Cs2AgSe6 (P-1) | r²SCAN+rVV10 | Cs 5p orbital occupancy per atom 6.0 | mean energy of the filled cesium 5p states measured from the Fermi level -8.64 eV | Ag 4d orbital occupancy per atom 9.7 | mean energy of the filled silver 4d states measured from the Fermi level -4.30 eV | Se 4p orbital occupancy per atom 4.4 | mean energy of the filled selenium 4p states measured from the Fermi level -2.98 eV
C18H28F6O6Zn (P-1) | r²SCAN+rVV10 | O 2p orbital occupancy per atom 4.8 | centre of gravity of the occupied O 2p states with respect to the top of the valence band -3.95 eV | F 2p orbital occupancy per atom 5.1 | centre of gravity of the occupied F 2p states with respect to the top of the valence band -6.25 eV
Cu2C2N3H2Cl2 (Imma) | r²SCAN | H 1s orbital occupancy per atom 0.7 | mean energy of the filled hydrogen 1s states measured from the Fermi level -8.15 eV | Cl 3p orbital occupancy per atom 5.6 | mean energy of the filled chlorine 3p states measured from the Fermi level -3.66 eV
FrTe3Se (P-1) | r²SCAN+rVV10 | Te 5s orbital occupancy per atom 1.9 | centre of gravity of the occupied Te 5s states with respect to the top of the valence band -10.90 eV | Te 5p orbital occupancy per atom 4.1 | centre of gravity of the occupied Te 5p states with respect to the top of the valence band -2.52 eV | Se 4p orbital occupancy per atom 4.5 | centre of gravity of the occupied Se 4p states with respect to the top of the valence band -2.39 eV
BaLa3Te4 (Cmmm) | r²SCAN+rVV10 | Ba 5p orbital occupancy per atom 6.0 | mean energy of the filled barium 5p states measured from the Fermi level -14.47 eV | La 5d orbital occupancy per atom 2.2 | La 4f orbital occupancy per atom 0.2 | mean energy of the filled lanthanum 4f states measured from the Fermi level -2.09 eV | Te 5s orbital occupancy per atom 1.6
Na4Ni5(PO4)2(P2O7)2 (P21/c) | r²SCAN+U | Ni 3d orbital occupancy per atom 8.2 | centre of gravity of the occupied Ni 3d states with respect to the top of the valence band -2.53 eV | P 3p orbital occupancy per atom 1.1 | centre of gravity of the occupied P 3p states with respect to the top of the valence band -5.64 eV | O 2p orbital occupancy per atom 5.1 | centre of gravity of the occupied O 2p states with respect to the top of the valence band -3.41 eV
Cu12As4S13 tennantite | r²SCAN | Cu 3d orbital occupancy per atom 9.7 | mean energy of the filled copper 3d states measured from the Fermi level -2.06 eV | As 4s orbital occupancy per atom 1.8 | mean energy of the filled arsenic 4s states measured from the Fermi level -10.84 eV | As 4p orbital occupancy per atom 2.9 | S 3p orbital occupancy per atom 4.7
InMo2O7F (P2/c) | r²SCAN | O 2p orbital occupancy per atom 4.7 | centre of gravity of the occupied O 2p states with respect to the top of the valence band -2.25 eV | F 2p orbital occupancy per atom 5.5 | centre of gravity of the occupied F 2p states with respect to the top of the valence band -2.95 eV